Calculated properties

DFT-PBEsol predicts that Mn3HgS3Te [Pmm2] (remark: not the ground state) has a density of states within about 0.2 eV of the Fermi level of 0.445 states/eV per atom, a spin polarisation near the Fermi level of -35.44 % and a largest spin moment on one atom of 4.192 μB.